| Crystal | Space group | Method | Result |
|---|---|---|---|
| MgZn(TeO3)2 | C2/c | r²SCAN shifted to the HSE06 gap | n (E ∥ b, λ = 589 nm) 1.98; principal refractive index at 589 nm (31° from a) 2.01; index of refraction at 589 nm for light polarized 56° from the c-axis 2.12 |
| Rb2Mg3SiAs4 | C222 | r²SCAN+rVV10 shifted to the HSE06 gap | RI at 589 nm (along a) 3.11; n (E ∥ b, λ = 589 nm) 3.00; nc(589 nm) 3.13 |
| rhombohedral Pu(NO2)3 | R3m | r²SCAN shifted to the HSE06 gap | ordinary refractive index at 589 nm 1.90; nc(589 nm) 1.79 |
| triclinic PbBi6O4(PO4)4 | P-1 | r²SCAN shifted to the HSE06 gap + spin-orbit coupling | refractive index at 589 nm in a direction 29° from the b axis 2.12; index of refraction at 589 nm for light polarized 47° from the c-axis 2.17; index of refraction at 589 nm for light polarized 48° from the c-axis 2.18 |
| rhombohedral Rb4HgBi2 | R-3m | r²SCAN+rVV10 shifted to the HSE06 gap | ordinary refractive index at 589 nm 2.55; nc(589 nm) 5.47 |
| triclinic C14H14N4O6 | P-1 | r²SCAN+rVV10 shifted to the HSE06 gap | index of refraction at 589 nm for light polarized 53° from the c-axis 1.54; principal refractive index at 589 nm (41° from a) 1.93; refractive index at 589 nm in a direction 33° from the b axis 2.21 |
| marcasite LiO2 | Pnnm | r²SCAN shifted to the HSE06 gap | RI at 589 nm (along a) 1.98; n (E ∥ b, λ = 589 nm) 1.83; nc(589 nm) 2.19 |
| Rb2WBr2Cl4 | I4/mmm | r²SCAN+U+rVV10 shifted to the HSE06 gap | ordinary refractive index at 589 nm 2.04; nc(589 nm) 2.00 |
| orthorhombic KNbB2O6 | Pmn2_1 | r²SCAN shifted to the HSE06 gap | RI at 589 nm (along a) 1.77; n (E ∥ b, λ = 589 nm) 1.81; nc(589 nm) 1.78 |
| monoclinic Ba4AsI5 | C2/m | r²SCAN+rVV10 shifted to the HSE06 gap | refractive index at 589 nm normal to the ab plane 2.19; RI at 589 nm (along a) 2.25; n (E ∥ b, λ = 589 nm) 2.28 |
| monoclinic Rb2DyYTe4 | P2/m | r²SCAN+rVV10 shifted to the HSE06 gap | refractive index at 589 nm normal to the ab plane 2.57; RI at 589 nm (along a) 2.84; n (E ∥ b, λ = 589 nm) 2.84 |
| rhombohedral Li4Ho3TmS8 | R-3m | r²SCAN shifted to the HSE06 gap | ordinary refractive index at 589 nm 2.48; nc(589 nm) 2.36 |
| monoclinic Ca2ScCrO6 | P2_1/c | r²SCAN+U shifted to the HSE06 gap | RI at 589 nm (close to the ab-plane normal) 3.14; n (E ∥ b, λ = 589 nm) 3.19; principal refractive index at 589 nm (8° from a) 3.53 |
| Ca3Cr2H12 | P-3m1 | r²SCAN shifted to the HSE06 gap | ordinary refractive index at 589 nm 2.04; nc(589 nm) 2.05 |
| InAlSe2 | P-1 | r²SCAN+rVV10 shifted to the HSE06 gap | refractive index at 589 nm in a direction 6° from the b axis 3.14; principal refractive index at 589 nm (32° from a) 3.27; RI at 589 nm (close to the ab-plane normal) 3.33 |
| orthorhombic Sr3PbTe4 | Pmmm | r²SCAN shifted to the HSE06 gap + spin-orbit coupling | RI at 589 nm (along a) 3.37; n (E ∥ b, λ = 589 nm) 4.16; nc(589 nm) 3.17 |